{"formula": "Al(CH3CH(CH2)CH3)(acac) adsorbed on Al/Ru-terminated RuAl(110)", "case": "acac: acetylacetonate", "xc": "rev-vdW-DF2", "net QTAIM charge on the adsorbate [e]": -0.48, "ΔΦ_ads at an area of 1.77 nm² per adsorbate [eV]": -0.62, "ω_max of the adsorbate (harmonic) [cm-1]": 3063}
{"formula": "IrF6 on Si-precovered Ir(211) (3.7 Si/nm²)", "case": "in-plane cell area 1.09 nm²", "xc": "rev-vdW-DF2", "remark": "this method missed its lab check on clean surfaces; it may split as it lands", "surface binding energy of the adsorbate, E_b (negative if bound) [eV]": -4.00}
{"formula": "Me-amd adsorbed on Al/Cu-terminated θ-CuAl2(101)", "case": "Me-amd: N,N'-dimethylacetamidinate", "xc": "r²SCAN+rVV10//rev-vdW-DF2", "remark": "the same calculation in rev-vdW-DF2 missed its lab check", "formation energy relative to CH4(g), NH3(g) and H2(g) [eV]": 3.35}
{"formula": "germanium (100) surface (2×1) whose dimers each carry one hydrogen atom and one OH group, with all the groups on the same side of the row", "case": "C atom (in CH3; bonded to 3 H, and to Ge of the surface) of reacted InMe3 (split into C2H6In (on O) and CH3 (on Ge)), coverage = 0.78/nm2", "xc": "r²SCAN ΔSCF on r²SCAN+rVV10 geometries", "remark": "not checked against measurements; other products may be lower", "C 1s BE shift relative to C coordinated to 3 H and one In in trimethylindium (TMI) vapor [eV]": -0.51, "initial-state C 1s binding energy shift vs. C bonded to 3 H and In in gas-phase InMe3 [eV]": 1.28, "ΔBE_FS(C 1s) vs. C bonded to 3 H and In in gas-phase In(CH3)3 [eV]": -1.79}
{"formula": "reaction 2 Ni(iPr-dad)2(g) + 3/2 [AlCl3]2(g) → Ni2Al3(s) + 8 CH3CCH(g) + 8 HCN(g) + 15/2 H2(g) + 9 HCl(g)", "case": "iPr-dad: 1,4-diisopropyl-1,4-diazabutadiene", "xc": "ωB97M(2) with measured sublimation enthalpies and rev-vdW-DF2's formation energy of the solid", "remark": "the same calculation in ωB97M-V missed its lab check", "change in enthalpy on reaction, ΔH, at 298 K [eV]": 35.36}
{"formula": "amorphous gallium zinc oxide with an atomic Ga:Zn ratio of 5:1", "case": "O atom (bonded to 4 Ga; to 3 Ga without the defect; 3.12 Å from the defect) at an O vacancy (charge +2; the missing O was bonded to 3 Ga; nearest metals Ga at 1.8 Å, Ga at 2.4 Å, Ga at 2.6 Å, Ga at 2.9 Å and Ga at 3.3 Å)", "xc": "r2SCAN", "remark": "such values missed their lab check; a learned potential made the glass; includes a lasting rearrangement of the glass; the sign means little, as η is near 1", "nuclear quadrupole coupling constant C_Q of ¹⁷O [MHz]": 1.33, "EFG asymmetry parameter η": 0.97}
{"formula": "decomposition of Zn(Me-amd)(C2H5)* to Zn(C2H5)* + Me-amd* on the (111) face of Ni", "case": "Me-amd: N,N'-dimethylacetamidinate", "xc": "harmonic transition-state theory on r²SCAN+rVV10//rev-vdW-DF2", "remark": "the same calculation in rev-vdW-DF2 missed its lab check on barriers; no saddle was found on the path", "300 °C reverse rate constant per site at unit coverages, log10(k/s⁻¹)": 9.0, "reactive sticking coefficient at 300 °C (log10)": 0.0}
{"formula": "the aqueous cleavage of the Si-N bond of Si(NH2)2(OH)-NHSiH3 (a cluster model of silicon nitride) by F⁻", "case": "2 further explicit waters, etchant at 1 mol/L, associative path", "xc": "DLPNO-CCSD(T)/CBS//B3LYP-D4 plus ωB97M-V/SMD solvation", "remark": "this method missed its lab check; the change with temperature is unreliable; ωB97M-V's Si-N barriers are far below those from measured etch rates", "log10 of the per-bond transition state theory rate in s⁻¹ at 80 °C in 1 M etchant": 1.7}